First-principles data

Task: estimate the HSE06 result for NaSr2AcTe4 in No. 10.
Answer: computed minimum direct band gap 1.83 eV, computed E_g (with SOC) 1.56 eV and computed minimum vertical band gap in the presence of SOC 1.56 eV

Task: estimate the r²SCAN result for Cu3Ti(PO4)4 in No. 6.
Answer: computed minimum direct band gap 0.44 eV

Task: estimate the HSE06 result for potassium thioantimonite in No. 198.
Answer: computed minimum direct band gap 3.65 eV, computed E_g (with SOC) 3.51 eV and computed minimum vertical band gap in the presence of SOC 3.59 eV

Task: estimate the HSE06 result for Na3UO4 in P2/c.
Answer: computed minimum direct band gap 3.73 eV

Task: estimate the r²SCAN result for Cs3NpF7 in No. 8.
Answer: computed minimum direct band gap 1.96 eV and computed E_g (with SOC) 1.82 eV

Task: estimate the HSE06 result for Al2B12H12 in No. 202.
Answer: computed minimum direct band gap 4.35 eV and computed E_g (with SOC) 4.12 eV

Q: What does HSE06 give for Na2Pa2O5Cl2 in No. 139?
A: The computed minimum direct band gap is 4.87 eV, the computed E_g (with SOC) is 4.01 eV and the computed minimum vertical band gap in the presence of SOC is 4.21 eV.

Q: What does HSE06 give for RbTlB2Br8 in No. 148?
A: The computed minimum direct band gap is 5.59 eV, the computed E_g (with SOC) is 4.90 eV and the computed minimum vertical band gap in the presence of SOC is 4.97 eV.

Q: What does HSE06 give for Tl2HgSnBr4 in No. 12?
A: The computed minimum direct band gap is 2.18 eV, the computed E_g (with SOC) is 1.91 eV and the computed minimum vertical band gap in the presence of SOC is 2.02 eV.

Q: What does HSE06 give for Cs2UI4Cl2 in No. 12?
A: The computed minimum direct band gap is 2.55 eV.

Task: estimate the HSE06 result for C10H8N14O10 in No. 2.
Answer: computed minimum direct band gap 3.38 eV and computed E_g (with SOC) 3.37 eV

Q: What does HSE06 give for Ba5Ho8Zn4O21 in No. 87 (remark: 4f levels left out)?
A: The computed minimum direct band gap is 4.96 eV.

Task: estimate the r²SCAN+U result for K2CoNpO6 in I4/mmm.
Answer: computed minimum direct band gap 0.78 eV and computed E_g (with SOC) 0.70 eV

Q: What does HSE06 give for CsLi2I2Cl in No. 63?
A: The computed minimum direct band gap is 5.26 eV, the computed E_g (with SOC) is 4.97 eV and the computed minimum vertical band gap in the presence of SOC is 4.97 eV.

Task: estimate the HSE06 result for AgZrO(AsO4) in No. 15.
Answer: computed minimum direct band gap 3.85 eV and computed E_g (with SOC) 3.80 eV

Task: estimate the HSE06 result for C5H8N2 in No. 14.
Answer: computed minimum direct band gap 5.77 eV and computed E_g (with SOC) 5.68 eV